## GaAl₂Se₂S₂ in P3̄m1
HSE results
calculated minimum direct band gap: 2.79 eV

## La₄V₃O₁₂(PO₄) in P1
HSE results
calculated minimum direct band gap: 5.15 eV
calculated electronic band gap E_g with SOC included: 5.06 eV